DFT results

With r2SCAN ΔSCF on HSE06 geometries, we obtain for a Si atom (bonded to 4 Si at 2.35 to 2.37 Å; 4.1 Å from the defect's centre; 8.6 Å into the Si from the interface) at interstitial H (charge +1; 7.8 Å into the Si from the interface) in a stack of Al₂O₃ on (001)-oriented Si (remark: atoms' shifts narrowly missed their lab check; one small model of the interface; the frozen core made Si's shifts 12% too large in test molecules) a Si 2p core-level shift relative to the mean binding energy inside defect-free Si of 0.40 eV.
With HSE06 ΔSCF, we obtain for a Si atom (bonded to 3 O at 1.58 to 1.62 Å and 1 Cl at 2.01 Å; bonded to the added Cl; 4.2 Å into the amorphous SiO2 from the interface) at a Si dangling bond (backed by three O) with added Cl (charge 0; 4.6 Å into the amorphous SiO2 from the interface) in a stack of SiO₂ on (110)-oriented Si (remark: atoms' shifts narrowly missed their lab check; one small model of the interface; the frozen core made Si's shifts 12% too large in test molecules; includes this model's interface dipole) a Si 2p core-level shift relative to the mean binding energy inside defect-free Si of 3.65 eV.
Calculations on the Si_La-F_O associate in hexagonal La₂O₃ (charge 0, on the O site with 4 La at 2.37 to 2.45 Å, atom: Si with 3 O at 1.72 to 1.82 Å, part of the defect) with r2SCAN ΔSCF (remark: such values missed their lab check; the frozen core may make Si's shifts 10 to 20% too large) yield a Si 2p XPS chemical shift vs. Si on the La site (q = +1) of -1.60 eV, an initial-state component of the Si 2p XPS chemical shift, referenced to silicon substituting for lanthanum in the +1 charge state of -1.01 eV and a final-state relaxation contribution to the Si 2p BE shift (reference: Si on the La sublattice at charge +1) of -0.59 eV.
With r2SCAN ΔSCF on HSE06 geometries, we obtain for an added Si atom (bonded to 1 H at 1.45 Å, 2 N at 1.71 Å and 1 Si at 2.29 Å; 5.8 Å into the amorphous Si3N4 from the interface) at interstitial Si (charge -2; 5.8 Å into the amorphous Si3N4 from the interface) in a stack of SiO₂ on the Si₃N₄ substrate (remark: atoms' shifts narrowly missed their lab check; one small model of the interface; includes a wider rearrangement of the stack; a bond of the stack has broken; the frozen core made Si's shifts 12% too large in test molecules) a Si 2p binding energy shift relative to the average inside the defect-free amorphous Si₃N₄ of -2.47 eV.